According to DFT-r2SCAN, CdCoMnSe4 (Imma) has a D_calc of 5.93 g cm⁻³, an energy above the convex hull of competing phases of 85 meV per atom, a cohesive energy per atom of 3.28 eV atom⁻¹ and an electronic DOS g(E_F) of 0.17 per eV per atom. At the DFT-r2SCAN level, ScHfN2 (R-3m) shows a ΔE_f of -2.11 eV atom⁻¹. At the the free ion's multiplets level, NaEuS2 (R-3m) shows a 300 K effective moment of the f-block ion in the free-ion limit of 3.1 μ_B. At the DFT-r2SCAN level, Li11N4 (Pm) (remark: the magnetic order is undecided) shows a magnetic moment of 0.06 μ_B/atom.